First-principles data

crystal, system, functional, remark, result
hydroxylated rutile-phase SnO2(110) with 4.7 on-top OH and 4.7 bridging OH per square nanometre, "surface O atom (bonded to 2 Sn, and to In of the adsorbate; 0.7 Å below the adsorbate-free surface's top heavy atom) beside the adsorbed product of the step O-InMe2* + H2O → O-InMe(OH)* + CH4 (earlier: InMe3 binds at O-H and loses Me as CH4), surface coverage 0.78 nm⁻²", r2SCAN ΔSCF on r2SCAN+rVV10 geometries, "its lab check passed, but had no case like this; the product may have lower forms", "O 1s binding energy (referenced to the vacuum level of the adsorbate-free surface, calibrated to one measured line) 536.13 eV; ΔEB(O 1s) relative to the substrate line 0.13 eV; O 1s initial-state shift vs. the substrate line 0.03 eV; final-state term of ΔEB(O 1s) relative to the substrate peak 0.10 eV"
bare Co(0001), "O atom (bonded to H and O) of intact adsorbed H2O2, coverage 1.19 per nm²", RPBE ΔSCF on r2SCAN+rVV10 geometries, "at best metastable, as a reacted form is lower", "O 1s BE (vs. EF, one-point calibration to experiment) 531.61 eV"
"bare, unpassivated (001) surface of the monoclinic polymorph of HfO2", "surface O atom (bonded to 2 Hf, and to Si of the adsorbate; 0.1 Å below the adsorbate-free surface's top heavy atom) beside intact adsorbed trisilylamine, surface coverage 0.95 nm⁻²", PBEsol ΔSCF on r2SCAN+rVV10 geometries, "its lab check passed, but had no case like this; the surface is metastable, as it has a lower form; at best metastable, as a reacted form is lower; a bond of the surface opens", "O 1s binding energy (referenced to the vacuum level of the adsorbate-free surface, calibrated to one measured line) 536.89 eV; ΔEB(O 1s) relative to the substrate line 0.71 eV"
hydroxylated (111)-oriented slab of bixbyite Y2O3 with 3.1 bridged OH groups per nm², "surface O atom (bonded to 2 Y, and to Si of the adsorbate; 0.1 Å above the adsorbate-free surface's top heavy atom) beside reacted SiMe3Cl (split into C3H9Si (on O) and Cl (on Y)), surface coverage 0.52 nm⁻²", PBEsol ΔSCF on r2SCAN+rVV10 geometries, "its lab check passed, but had no case like this; other products may be lower", "O 1s binding energy (referenced to the vacuum level of the adsorbate-free surface, calibrated to one measured line) 534.46 eV; ΔEB(O 1s) relative to the substrate line 1.32 eV"
"hydroxylated α-Al2O3(0001), with 15.3 bridging OH per nm²", "surface O atom (bonded to H and 2 Al, and to Hf of the adsorbate; donating 2 H bonds to O; level with the adsorbate-free surface's top heavy atom) beside the adsorbed product of the step O-H* + HfI4 → O-HfI3* + HI, coverage 0.73 per nm²", HSE06 ΔSCF on r2SCAN+rVV10 geometries, "its lab check passed, but had no case like this; the product may have lower forms", "O 1s binding energy (referenced to the vacuum level of the adsorbate-free surface, calibrated to one measured line) 536.24 eV; ΔEB(O 1s) relative to the substrate line 2.09 eV"
amorphous Si3N4 surface bearing 4.3 F nm⁻² and 4.3 NH nm⁻², "O atom (in O2; bonded to O, and to Si of the surface) of reacted O3 (split into O (on N) and O2 (on Si)), surface coverage 0.86 nm⁻²", HSE06 ΔSCF on r2SCAN+rVV10 geometries, "its lab check passed, but had no case like this; one small patch, and a learned potential made the glass; the surface is metastable, as it has a lower form; other products may be lower", "O 1s binding energy (referenced to the vacuum level of the adsorbate-free surface, calibrated to one measured line) 537.87 eV"
α-cristobalite SiO2(101) slab with single (Q3) silanols at a coverage of 4.9 nm⁻², "surface O atom (bonded to Si, and to P of the adsorbate; 0.1 Å above the adsorbate-free surface's top heavy atom) beside the adsorbed product of the step O-H* + PO(OMe)3 → O-PO(OMe)2* + MeOH, surface coverage 0.61 nm⁻²", HSE06 ΔSCF on r2SCAN+rVV10 geometries, "its lab check passed, but had no case like this; the product may have lower forms", "O 1s binding energy (referenced to the vacuum level of the adsorbate-free surface, calibrated to one measured line) 538.93 eV; ΔEB(O 1s) relative to the substrate line 0.98 eV"
OH-terminated amorphous Ta2O5 (4.7 OH nm⁻²), "surface O atom (bonded to 2 Ta, and to Ta of the adsorbate; 2.0 Å below the adsorbate-free surface's top heavy atom) beside the adsorbed product of the step O-H* + O-TaCl4* → (O)2TaCl3* + HCl (earlier: TaCl5 binds at O-H and loses Cl as HCl), surface coverage 0.79 nm⁻²", r2SCAN ΔSCF on r2SCAN+rVV10 geometries, "its lab check passed, but had no case like this; one small patch, and a learned potential made the glass; the surface is metastable, as it has a lower form; the product may have lower forms", "O 1s binding energy (referenced to the vacuum level of the adsorbate-free surface, calibrated to one measured line) 534.77 eV; ΔEB(O 1s) relative to the substrate line -0.46 eV; O 1s initial-state shift vs. the substrate line -0.48 eV; final-state term of ΔEB(O 1s) relative to the substrate peak 0.02 eV"
"ZrO2(-111) (monoclinic, hydroxylated, bridging OH at 4.5 nm⁻²)", "O atom (bonded to C) of intact adsorbed CO, surface coverage 0.75 nm⁻²", HSE06 ΔSCF on r2SCAN+rVV10 geometries, "its lab check passed, but had no case like this; less sure, as electrons probably drifted into a level that the hole pulls down", "O 1s binding energy (referenced to the vacuum level of the adsorbate-free surface, calibrated to one measured line) 540.60 eV; ΔEB(O 1s) relative to the substrate line 5.96 eV"
OH-terminated amorphous InGaZnO4 (6.9 OH nm⁻²), "surface O atom (bonded to H, and to Zr of the adsorbate; accepting an H bond from O, donating an H bond to O; 1.5 Å below the adsorbate-free surface's top heavy atom) beside the adsorbed product of the step O-H* + O-Zr(NMe2)3* → (O)2Zr(NMe2)2* + HNMe2 (earlier: Zr(NMe2)4 binds at O-H and loses NMe2 as HNMe2), surface coverage 0.86 nm⁻²", HSE06 ΔSCF on r2SCAN+rVV10 geometries, "its lab check passed, but had no case like this; one small patch, and a learned potential made the glass; the surface is metastable, as it has a lower form; the product may have lower forms", "O 1s binding energy (referenced to the vacuum level of the adsorbate-free surface, calibrated to one measured line) 535.15 eV; ΔEB(O 1s) relative to the substrate line 0.61 eV"
Mo(110)–monoclinic HfO2(010)–Mo(110) junction with O added at an areal density of 5.6 nm⁻², O atom (bonded to 1 Al at 2.06 Å and 3 Hf at 2.08 to 2.23 Å; bonded to the added Al; 4.4 Å into the monoclinic HfO2(010) from the electrode's outer plane) at Al on Hf's site (3.3 Å into the monoclinic HfO2(010) from the electrode's outer plane) in a stack, r2SCAN ΔSCF, atoms' shifts narrowly missed their lab check; one small model of the interface; atoms move off their sites; the oxide's binding energies are probably too high, "O 1s core-electron binding energy (CEBE) from the Fermi level, with one-line calibration to experiment 531.18 eV"
bare w-ZnO(10-10), "surface O atom (bonded to 2 Zn, and to Si of the adsorbate; 0.2 Å above the adsorbate-free surface's top heavy atom) beside reacted SiH2I2 (split into H2ISi (on O and Zn) and I (on Zn)), surface coverage 0.75 nm⁻²", PBEsol ΔSCF on r2SCAN+rVV10 geometries, "its lab check passed, but had no case like this; other products may be lower", "O 1s binding energy (referenced to the vacuum level of the adsorbate-free surface, calibrated to one measured line) 536.61 eV; ΔEB(O 1s) relative to the substrate line 0.99 eV"
"bare Si(111), with adatoms and rest atoms (2×2)", "O atom (bonded to H and C) of intact adsorbed acetic acid, coverage 0.65 per nm²", PBEsol ΔSCF on r2SCAN+rVV10 geometries, "the real surface's full reconstruction is left out; at best metastable, as a reacted form is lower; a bond of the surface opens", "O 1s binding energy (referenced to the vacuum level of the adsorbate-free surface, calibrated to one measured line) 537.69 eV"
hexagonal La2O3(0001) hydroxylated to 10.0 OH groups/nm², "surface O atom (bonded to 5 La; 3.3 Å below the adsorbate-free surface's top heavy atom) beside reacted F2 (split into 2 × F (on La)), surface coverage 0.83 nm⁻²", HSE06 ΔSCF on r2SCAN+rVV10 geometries, "its lab check passed, but had no case like this; one of several forms of this termination; the surface is metastable, as it has a lower form; other products may be lower; a little less sure, as it converged slowly", "O 1s binding energy (referenced to the vacuum level of the adsorbate-free surface, calibrated to one measured line) 531.75 eV"
"hydroxylated bixbyite In2O3(111), with 3.4 bridging OH per nm²", "O atom (in C5H7O2; bonded to C, and to In of the surface; one of 2 alike) of reacted acetylacetone (enol) (split into C5H7O2 (on In) and H (on O)), coverage 0.56 per nm²", r2SCAN ΔSCF on r2SCAN+rVV10 geometries, other products may be lower, "O 1s binding energy (referenced to the vacuum level of the adsorbate-free surface, calibrated to one measured line) 535.87 eV; ΔEB(O 1s) relative to the substrate line 2.00 eV; O 1s initial-state shift vs. the substrate line 0.96 eV; final-state term of ΔEB(O 1s) relative to the substrate peak 1.04 eV"
non-crystalline Al2O3 confined between the (001) faces of two TiN electrodes, O atom (bonded to 3 Al at 1.73 to 1.82 Å; 2.7 Å from the defect's centre; 3.8 Å into the amorphous Al2O3 from the electrode's outer plane) at interstitial O (1.9 Å into the amorphous Al2O3 from the electrode's outer plane) in a stack, r2SCAN ΔSCF, "atoms' shifts narrowly missed their lab check; one small model of the interface; the stack has a lower, rebuilt form; includes a wider rearrangement of the stack; the oxide's binding energies are probably too high", "O 1s core-electron binding energy (CEBE) from the Fermi level, with one-line calibration to experiment 532.57 eV"
non-crystalline HfO2 confined between the (001) faces of two TiN electrodes, O atom (bonded to 2 Hf at 1.92 to 2.01 Å with an angle of 130°; 2.6 Å from the defect's centre; 4.2 Å into the amorphous HfO2 from the electrode's outer plane) at F on O's site (2.0 Å into the amorphous HfO2 from the electrode's outer plane) in a stack, PBEsol ΔSCF on r2SCAN geometries, "atoms' shifts narrowly missed their lab check; one small model of the interface; the stack has a lower, rebuilt form; the oxide's binding energies are probably too high", "O 1s core-electron binding energy (CEBE) from the Fermi level, with one-line calibration to experiment 530.88 eV"
clean C54-TiSi2(001) slab, "O atom (in C3CoO3; bonded to C, and to Ti of the surface; O-C 1.23 Å, O-surface Ti 2.11 Å) of reacted Co(CO)3(NO) (split into C3CoO3 (on Si and Ti), N (on Si and Ti) and O (on Si and Ti)), surface coverage 0.64 nm⁻²", r2SCAN ΔSCF on r2SCAN+rVV10 geometries, "its lab check passed, but had no case like this; the thin slab distorts; the surface is metastable, as it has a lower form; other products may be lower", "O 1s BE (vs. EF, one-point calibration to experiment) 531.94 eV"
TaN(001)/m-HfO2(001)/TaN(001) MIM structure, O atom (bonded to 2 Hf at 1.90 to 1.95 Å with an angle of 140°; 2.5 Å from the defect's centre; 2.7 Å into the monoclinic HfO2(001) from the electrode's outer plane) at an O vacancy (1.9 Å into the monoclinic HfO2(001) from the electrode's outer plane) in a stack, PBEsol ΔSCF on r2SCAN geometries, "atoms' shifts narrowly missed their lab check; one small model of the interface; the stack has a lower, rebuilt form; atoms move off their sites; the oxide's binding energies are probably too high", "O 1s core-electron binding energy (CEBE) from the Fermi level, with one-line calibration to experiment 530.64 eV"
"GaN(0001), with OH on three in four of the top Ga atoms and H2O on the rest", "surface O atom (bonded to H and Ga; accepting 2 H bonds from O, donating an H bond to F; 0.1 Å below the adsorbate-free surface's top heavy atom) beside reacted MoF6 (turned into F6MoO (with O from the slab, on Ga)), coverage 0.95 per nm²", r2SCAN ΔSCF on r2SCAN+rVV10 geometries, "its lab check passed, but had no case like this; the slab has an unscreened polarization field; the surface is metastable, as it has a lower form; the slab's own field lowers the top's lines by roughly 0.2 eV against the substrate's; other products may be lower", "O 1s binding energy (referenced to the vacuum level of the adsorbate-free surface, calibrated to one measured line) 536.14 eV"
W(110)–monoclinic HfO2(010)–W(110) junction with O added at an areal density of 5.6 nm⁻², O atom (bonded to 2 Hf at 2.05 to 2.17 Å and 2 W at 2.08 to 2.34 Å; 2.4 Å from the defect's centre; 1.8 Å into the monoclinic HfO2(010) from the electrode's outer plane) at interstitial H (1.3 Å outside the electrode's outer plane) in a stack, LAK ΔSCF on r2SCAN geometries, atoms' shifts narrowly missed their lab check; one small model of the interface; the oxide's binding energies are probably too high, "O 1s core-electron binding energy (CEBE) from the Fermi level, with one-line calibration to experiment 530.98 eV"
bare AlN (10-10) substrate, "O atom (in C6O5W; bonded to C; 5.2 Å above the adsorbate-free surface's top heavy atom; one of 2 alike) of reacted W(CO)6 (split into C6O5W (on Al and N) and O (on Al)), surface coverage 1.08 nm⁻²", PBEsol ΔSCF on r2SCAN+rVV10 geometries, "its lab check passed, but had no case like this; other products may be lower", "O 1s binding energy (referenced to the vacuum level of the adsorbate-free surface, calibrated to one measured line) 537.93 eV"
"(2×2)-O/Ru(0001) (0.25 ML, hcp hollow)", "surface O atom (bonded to Ru, and to Ti of the adsorbate; 0.8 Å above the adsorbate-free surface's top heavy atom) beside reacted TiBr4 (split into Br3Ti (on O and Ru) and Br (on Ru)), surface coverage 0.99 nm⁻²", r2SCAN ΔSCF on r2SCAN+rVV10 geometries, "its lab check passed, but had no case like this; other products may be lower", "O 1s BE (vs. EF, one-point calibration to experiment) 529.70 eV"